## tetragonal Al4 Hf1 (I4/m, no. 87)
DFT (r2SCAN) results
calculated bandgap energy: 0.0 eV